Calculated properties

TiRuPt [#194] was studied in DFT-r2SCAN, where its energy of formation equals -0.69 eV per atom.

Co₂RuAl₃ [#123] was studied in MACE-MPA-0 (machine-learned potential), where its energy of formation equals -0.62 eV per atom.

Within DFT-PBEsol, PdPt₃Ni₄Ge₂Si₂ [#107] is found to have an energy of formation of -0.58 eV per atom.

Na₃AsS₄ [#217] was studied in DFT-HSE06, where its energy of formation equals -0.84 eV per atom.

Sn₂AlNbO₆ [#25] was studied in DFT-PBEsol (remark: doubtful: it relaxed to a cell whose proportions differ from the given one's by over 8%), where its energy of formation equals -2.21 eV per atom.

Al₄NAs₂Bi [#82] was studied in PET-OMAD-S (machine-learned potential), where its energy of formation equals -0.36 eV per atom.

Within PET-OMAD-S (machine-learned potential), Ti₂NbAl₃ [#65] is found to have an energy of formation of -0.38 eV per atom.

Within DFT-r2SCAN, K2Ta2SeS3 [P3m1] is found to have an energy of formation of -1.27 eV per atom.

Within DFT (LDA), SrCu₂Al₃ [#191] is found to have an energy of formation of -0.32 eV per atom.

La2Ag3In [Cm] was studied in PET-OMat-S (machine-learned potential), where its energy of formation equals -0.38 eV per atom.

Within rev-vdW-DF2, ZrAuAl [#216] is found to have an energy of formation of -0.63 eV per atom.

Si5C3SnGe [Cm] was studied in OFR2, where its energy of formation equals 0.18 eV per atom.

Rb2H2SSe [Pm] was studied in DFT-r2SCAN, where its energy of formation equals -0.87 eV per atom.

NbSO [#6] was studied in rVV10, where its energy of formation equals -1.77 eV per atom.

Within DFT-r2SCAN, AlFeB₂O₆ [#148] (remark: not the ground state) is found to have an energy of formation of -2.53 eV per atom.

HfSiC₂ [#186] was studied in DFT (LDA) (remark: doubtful: it includes the strain energy of another functional's geometry), where its energy of formation equals -0.03 eV per atom.

LaGa₂Al₂ [#139] was studied in DFT-PBEsol, where its energy of formation equals -0.52 eV per atom.

Within MACE-MPA-0 (machine-learned potential), Cs₃ClBr₂ [#164] is found to have an energy of formation of -1.97 eV per atom.

Ta₇Ir [#139] was studied in DFT-HSE06, where its energy of formation equals -0.28 eV per atom.

Within vdW-DF-cx, Hf₂TaS₂Se₄ [#156] (remark: doubtful: it includes the strain energy of another functional's geometry) is found to have an energy of formation of -1.34 eV per atom.

Within DFT-HSE06, YNiZnSi2 [I-4m2] is found to have an energy of formation of -0.70 eV per atom.

Within PET-OMat-S (machine-learned potential), Ag₁₀SiGe [#44] is found to have an energy of formation of 0.08 eV per atom.

Within DFT (LDA), Al3NP2 [P-4m2] (remark: doubtful: it includes the strain energy of another functional's geometry) is found to have an energy of formation of -0.79 eV per atom.

LiYPdSi [#216] was studied in RPA@r2SCAN, where its energy of formation equals -0.71 eV per atom.